PBEsol on HSE06 geometries run on MgO, gold on the magnesium site, charge +2, spin 1/2, about D4h symmetry, nucleus: Mg with 6 O at 2.04 to 2.11 Å, 4.29 Å from the atom with the most spin, mean of 2 alike (remark: the isotropic part lacks core polarization) finished: isotropic ²⁵Mg hyperfine coupling a = -3.37 MHz, axial ²⁵Mg hyperfine coupling b (A∥ = a + 2b) = -0.67 MHz